Nd₂Ge₃O₉ (#2)
functional: r2SCAN, without spin-orbit coupling, averaged at 300 K, over all directions
⟨m_h*⟩: 2.67 m_0